First-principles data

K4V5O14 in #5 by the learned potential PET-OMATPES, at its own relaxed structure and not DFT's -> MLIP-relaxed volume 16.22 Å³/atom, formation energy from a machine learning potential at its own optimized geometries -2.493 eV/atom, ΔE_MLIP vs. competing phases (all phases MLIP-relaxed) 27 meV/atom
Li13Sb3Se2 in C2/m by the learned potential PET-MAD, at its own relaxed structure and not DFT's -> MLIP-relaxed volume 18.00 Å³/atom, formation energy from a machine learning potential at its own optimized geometries -0.934 eV/atom, ΔE_MLIP vs. competing phases (all phases MLIP-relaxed) 38 meV/atom